Simulation summary

According to PBE, a FeCoB(110) slab in Fmmm (slab thickness = 3.6 Å) has a net moment of 1.14 μB/atom.
According to PBEsol, MnIr$_{3}$Si$_{4}$ in R3 has a net moment of 0.24 μB/atom.
At the PBE level, a MoMn(100) slab in Cmmm (slab thickness = 10.9 Å) shows a net moment of 0.91 μB/atom.
According to PBE, the (110) surface of MnCo3 in Pmmm (8.1 Å film) has a net moment of 2.00 μB/atom.
At the PBE level, the (110) surface of TiCoCu2 in Pmmm (4.3 Å film) (remark: doubtful) shows a net moment of 0.05 μB/atom.
At the rev-vdW-DF2 level, a two-dimensional crystal of Cr$_{4}$S$_{3}$OBr$_{4}$ shows a net moment of 1.00 μB/atom.
At the PBE level, a (111) film of Fe3Ga (about 8 Å thick) shows a net moment of 1.80 μB/atom.
At the PBE level, a RhCoAl$_{2}$(110) slab in P4/mmm (slab thickness = 4.2 Å) shows a net moment of 0.23 μB/atom.
According to mBJ, MgNiF$_{4}$ in Cmmm has a net moment of 0.33 μB/atom.
At the BLYP level, RuNbO$_{4}$ in Cmmm shows a net moment of 0.00 μB/atom.
According to PBEsol, FeCo in R$\bar{3}$m has a net moment of 2.21 μB/atom. In experiments on FeCo (CsCl type (B2), Pm-3m), the saturation moment per atom is 2.35 μB (atomically ordered).
According to r2SCAN, a Mn$_{2}$IrGe(110) slab in F$\bar{4}$3m (slab thickness = 6.2 Å) has a net moment of 1.96 μB/atom.
According to HSE06, Ta2NbCr3N6 in P31m has a net moment of 0.42 μB/atom.
According to PBE, a fcc cobalt metal(111) slab (slab thickness = 12.2 Å) has a net moment of 1.68 μB/atom.
At the rSCAN level, orthorhombic Mn2SeSO8 in Amm2 shows a net moment of 0.83 μB/atom.
At the PBE+D3(BJ) level, a two-dimensional crystal of WV$_{2}$MoO$_{10}$ in P$\bar{4}$ (1-layer-thick film) shows a net moment of 0.14 μB/atom.